Relaxed structures from a DFT study of HBr adsorbed on fluorinated hexagonal La2O3(0001), with 15.0 F per nm²

They can include metastable forms and reference structures, such as a clean host or a free molecule. Learned potentials proposed many of the starting structures, and made any amorphous part.

A slab (BrF18HLa36O45), relaxed in r2SCAN+rVV10 with the first 45 atoms held:
101
Lattice="11.7859 0 0 -5.893 10.2069 0 0 0 28" pbc="T T F"
O 1.963 1.134 5
O 5.891 1.134 5
O 9.82 1.134 5
O -0.001 4.536 5
O 3.927 4.536 5
O 7.856 4.536 5
O -1.966 7.938 5
O 1.963 7.938 5
O 5.891 7.938 5
La -0.001 2.267 5.603
La 3.928 2.267 5.603
La 7.856 2.267 5.603
La -1.965 5.67 5.603
La 1.963 5.67 5.603
La 5.892 5.67 5.603
La -3.93 9.072 5.603
La -0.001 9.072 5.603
La 3.928 9.072 5.603
O 3.926 0 7.106
O 7.855 0 7.106
O 11.784 0 7.106
O 1.962 3.402 7.106
O 5.891 3.402 7.106
O 9.82 3.402 7.106
O -0.002 6.805 7.106
O 3.926 6.805 7.106
O 7.855 6.805 7.106
La 1.96 1.131 8.585
La 5.888 1.131 8.585
La 9.817 1.131 8.585
La -0.005 4.533 8.585
La 3.924 4.533 8.585
La 7.853 4.533 8.585
La -1.969 7.936 8.585
La 1.96 7.936 8.585
La 5.888 7.936 8.585
O -0.004 2.265 9.241
O 3.924 2.265 9.241
O 7.853 2.265 9.241
O -1.968 5.668 9.241
O 1.96 5.668 9.241
O 5.889 5.668 9.241
O -3.933 9.07 9.241
O -0.004 9.07 9.241
O 3.924 9.07 9.241
O 2.006 1.103 10.957
O -2.035 7.898 10.976
O 5.875 7.995 10.975
O 9.707 1.04 11.111
O 5.889 1.279 11.117
O 3.964 4.524 11.144
O 7.941 4.477 11.148
O -0.011 4.568 11.119
O 1.982 7.909 11.132
La 0.023 2.177 11.749
La 7.88 2.246 11.736
La 3.816 2.258 11.674
La 1.97 5.638 11.748
La -1.912 5.74 11.719
La 5.969 5.787 11.713
La 3.939 8.983 11.693
La -3.932 9.088 11.732
La -0.101 9.098 11.745
O 1.745 3.016 13.178
O -0.304 7.216 13.219
O 4.462 6.732 13.256
O 0.31 0 13.39
O -4.071 7.221 13.389
O -2.142 10.014 13.374
O -1.304 2.861 13.541
O 1.162 9.944 13.53
F 6.192 4.342 13.663
F 4.32 2.554 14.083
F -2.129 5.348 14.225
O 1.942 5.711 14.151
F 3.66 9.218 14.151
F 7.834 2.398 14.297
La 2.168 1.197 14.763
La 0.161 4.301 14.825
La -2.077 7.814 14.76
La 5.83 8.138 14.775
La 3.979 4.929 14.911
La 1.605 7.916 14.851
La 5.919 1.008 15.127
La 9.945 1.222 15.118
La 7.795 4.553 15.543
F -3.914 9.136 15.634
F 0.229 2.11 15.859
F 2.33 3.585 15.918
F 5.95 5.987 15.899
F -0.135 6.407 15.915
F -0.281 8.996 15.893
F 3.569 7.086 15.961
F 7.958 0.332 16.181
F 5.961 3.231 16.175
F 3.899 0.912 16.28
F 9.67 3.369 16.269
F 5.197 9.786 16.301
F -3.17 6.54 16.459
H 8.204 5.979 18.255
Br 7.626 4.814 18.866

A slab (BrF18HLa36O45), relaxed in r2SCAN+rVV10 with the first 45 atoms held:
101
Lattice="11.7859 0 0 -5.893 10.2069 0 0 0 28" pbc="T T F"
O 1.963 1.134 5
O 5.891 1.134 5
O 9.82 1.134 5
O -0.001 4.536 5
O 3.927 4.536 5
O 7.856 4.536 5
O -1.966 7.938 5
O 1.963 7.938 5
O 5.891 7.938 5
La -0.001 2.267 5.603
La 3.928 2.267 5.603
La 7.856 2.267 5.603
La -1.965 5.67 5.603
La 1.963 5.67 5.603
La 5.892 5.67 5.603
La -3.93 9.072 5.603
La -0.001 9.072 5.603
La 3.928 9.072 5.603
O 3.926 0 7.106
O 7.855 0 7.106
O 11.784 0 7.106
O 1.962 3.402 7.106
O 5.891 3.402 7.106
O 9.82 3.402 7.106
O -0.002 6.805 7.106
O 3.926 6.805 7.106
O 7.855 6.805 7.106
La 1.96 1.131 8.585
La 5.888 1.131 8.585
La 9.817 1.131 8.585
La -0.005 4.533 8.585
La 3.924 4.533 8.585
La 7.853 4.533 8.585
La -1.969 7.936 8.585
La 1.96 7.936 8.585
La 5.888 7.936 8.585
O -0.004 2.265 9.241
O 3.924 2.265 9.241
O 7.853 2.265 9.241
O -1.968 5.668 9.241
O 1.96 5.668 9.241
O 5.889 5.668 9.241
O -3.933 9.07 9.241
O -0.004 9.07 9.241
O 3.924 9.07 9.241
O 2.007 1.1 10.958
O -2.03 7.9 10.974
O 5.879 7.993 10.977
O 9.71 1.04 11.106
O 5.884 1.281 11.111
O 3.957 4.526 11.137
O -0.009 4.569 11.122
O 1.985 7.909 11.137
O 7.942 4.476 11.155
La 7.876 2.238 11.729
La 3.813 2.262 11.679
La -1.912 5.745 11.712
La 5.962 5.784 11.713
La 3.943 8.985 11.687
La -3.926 9.086 11.733
La -0.103 9.103 11.744
La 0.023 2.178 11.751
La 1.971 5.636 11.76
O 1.746 3.025 13.163
O -0.277 7.23 13.221
O 4.465 6.733 13.269
O -4.056 7.173 13.39
O -2.151 10.012 13.371
O -5.562 10.195 13.383
O 1.151 9.958 13.53
O -1.292 2.848 13.562
F 6.154 4.305 13.637
F 4.311 2.549 14.105
F 3.662 9.241 14.134
F -2.063 5.348 14.199
O 1.969 5.707 14.184
F 7.838 2.387 14.272
La 2.165 1.184 14.763
La 0.182 4.293 14.833
La -2.064 7.805 14.78
La 1.604 7.935 14.83
La 5.834 8.142 14.758
La 3.979 4.91 14.955
La 5.926 1.019 15.143
La 9.936 1.226 15.141
La 7.811 4.591 15.439
F -3.907 9.124 15.63
F 0.216 2.104 15.876
F 2.319 3.519 15.882
F 5.957 5.992 15.874
F -0.118 6.413 15.908
F -0.276 9.001 15.894
F 3.599 7.176 15.984
F 7.957 0.292 16.179
F 6.048 3.233 16.195
F 3.901 0.908 16.283
F 9.603 3.363 16.29
F 5.199 9.777 16.3
F -3.17 6.486 16.412
H 3.865 6.463 17.744
Br 3.871 5.178 18.383

A slab (BrF18HLa36O45), relaxed in r2SCAN+rVV10 with the first 45 atoms held:
101
Lattice="11.7859 0 0 -5.893 10.2069 0 0 0 28" pbc="T T F"
O 1.963 1.134 5
O 5.891 1.134 5
O 9.82 1.134 5
O -0.001 4.536 5
O 3.927 4.536 5
O 7.856 4.536 5
O -1.966 7.938 5
O 1.963 7.938 5
O 5.891 7.938 5
La -0.001 2.267 5.603
La 3.928 2.267 5.603
La 7.856 2.267 5.603
La -1.965 5.67 5.603
La 1.963 5.67 5.603
La 5.892 5.67 5.603
La -3.93 9.072 5.603
La -0.001 9.072 5.603
La 3.928 9.072 5.603
O 3.926 0 7.106
O 7.855 0 7.106
O 11.784 0 7.106
O 1.962 3.402 7.106
O 5.891 3.402 7.106
O 9.82 3.402 7.106
O -0.002 6.805 7.106
O 3.926 6.805 7.106
O 7.855 6.805 7.106
La 1.96 1.131 8.585
La 5.888 1.131 8.585
La 9.817 1.131 8.585
La -0.005 4.533 8.585
La 3.924 4.533 8.585
La 7.853 4.533 8.585
La -1.969 7.936 8.585
La 1.96 7.936 8.585
La 5.888 7.936 8.585
O -0.004 2.265 9.241
O 3.924 2.265 9.241
O 7.853 2.265 9.241
O -1.968 5.668 9.241
O 1.96 5.668 9.241
O 5.889 5.668 9.241
O -3.933 9.07 9.241
O -0.004 9.07 9.241
O 3.924 9.07 9.241
O 1.994 1.127 10.94
O -2.001 7.886 10.952
O 5.855 7.99 10.987
O 9.725 1.052 11.115
O 5.889 1.271 11.065
O 7.929 4.474 11.13
O -0.029 4.54 11.163
O 3.969 4.542 11.184
O 1.998 7.911 11.192
La 7.858 2.221 11.73
La 3.824 2.251 11.664
La -1.935 5.747 11.712
La 5.977 5.783 11.704
La 3.94 9.007 11.718
La -3.896 9.097 11.689
La 0.038 2.161 11.794
La 1.945 5.621 11.778
La -0.117 9.133 11.755
O 1.834 3.031 13.162
O -0.273 7.221 13.205
O 4.507 6.764 13.348
O -4.028 7.211 13.319
O -2.174 9.977 13.265
O -5.405 10.138 13.379
O 1.174 10.027 13.53
O -1.182 2.681 13.729
F 6.282 4.396 13.684
F 4.483 2.465 14.035
F 7.898 2.446 14.195
F -2.16 5.265 14.177
O 2.014 5.713 14.202
F 3.82 9.314 14.243
La 6.004 8.132 14.636
La 2.288 1.157 14.718
La 1.583 7.961 14.748
La 4.053 4.825 14.846
La -2.049 7.73 14.758
La 0.227 4.236 14.911
La 6.12 1.068 15.364
La 9.864 1.316 15.4
F -3.82 9.136 15.643
La 7.811 4.47 15.678
F -0.331 9.004 15.803
F 0.305 1.882 15.936
F 2.375 3.518 15.908
F 5.906 6.025 15.869
F -0.126 6.414 15.864
F 2.108 9.942 16.143
F 5.693 3.431 16.151
F 4.009 0.952 16.28
F -1.753 3.655 16.291
F -3.222 6.484 16.408
F 3.383 7.059 16.43
F 7.931 2.248 16.664
H 3.929 7.796 16.896
Br 5.053 9.229 17.403

A slab (F18La36O45), relaxed in r2SCAN+rVV10 with the first 45 atoms held:
99
Lattice="11.7859 0 0 -5.893 10.2069 0 0 0 28" pbc="T T F"
O 1.963 1.134 5
O 5.891 1.134 5
O 9.82 1.134 5
O -0.001 4.536 5
O 3.927 4.536 5
O 7.856 4.536 5
O -1.966 7.938 5
O 1.963 7.938 5
O 5.891 7.938 5
La -0.001 2.267 5.603
La 3.928 2.267 5.603
La 7.856 2.267 5.603
La -1.965 5.67 5.603
La 1.963 5.67 5.603
La 5.892 5.67 5.603
La -3.93 9.072 5.603
La -0.001 9.072 5.603
La 3.928 9.072 5.603
O 3.926 0 7.106
O 7.855 0 7.106
O 11.784 0 7.106
O 1.962 3.402 7.106
O 5.891 3.402 7.106
O 9.82 3.402 7.106
O -0.002 6.805 7.106
O 3.926 6.805 7.106
O 7.855 6.805 7.106
La 1.96 1.131 8.585
La 5.888 1.131 8.585
La 9.817 1.131 8.585
La -0.005 4.533 8.585
La 3.924 4.533 8.585
La 7.853 4.533 8.585
La -1.969 7.936 8.585
La 1.96 7.936 8.585
La 5.888 7.936 8.585
O -0.004 2.265 9.241
O 3.924 2.265 9.241
O 7.853 2.265 9.241
O -1.968 5.668 9.241
O 1.96 5.668 9.241
O 5.889 5.668 9.241
O -3.933 9.07 9.241
O -0.004 9.07 9.241
O 3.924 9.07 9.241
O 2.008 1.121 10.948
O -2.007 7.888 10.966
O 5.866 7.987 10.963
O 9.724 1.048 11.102
O 5.877 1.264 11.082
O 7.929 4.476 11.142
O -0.016 4.55 11.158
O 3.961 4.531 11.161
O 1.979 7.927 11.177
La 7.863 2.224 11.708
La 3.825 2.263 11.676
La -1.919 5.742 11.721
La 5.965 5.784 11.703
La 3.948 8.993 11.706
La -3.914 9.088 11.703
La 0.033 2.158 11.763
La 1.964 5.647 11.769
La -0.111 9.118 11.788
O 1.769 2.988 13.186
O 4.455 6.821 13.232
O -0.322 7.221 13.231
O -2.208 9.928 13.347
O -5.462 10.137 13.349
O -4.123 7.24 13.378
O -1.292 2.758 13.631
O 1.159 10.043 13.591
F 6.178 4.484 13.743
F 4.43 2.465 14.066
F 7.79 2.518 14.162
F -2.202 5.321 14.186
O 1.973 5.694 14.164
F 3.806 9.383 14.238
La 5.891 8.109 14.643
La 2.238 1.151 14.716
La -2.074 7.782 14.787
La 0.2 4.273 14.861
La 1.635 7.954 14.85
La 4.006 4.92 14.954
La 9.761 1.405 15.243
La 6.072 1.076 15.377
La 7.786 4.522 15.678
F -3.987 9.133 15.713
F 0.19 1.748 15.909
F 2.29 3.522 15.917
F 5.992 6.064 15.93
F -0.094 6.412 15.89
F 3.622 7.13 15.948
F -0.311 9.005 15.868
F 5.648 3.464 16.181
F -1.756 3.66 16.246
F 2.171 9.989 16.193
F 3.955 0.906 16.291
F -3.144 6.481 16.47
F 7.902 2.292 16.631
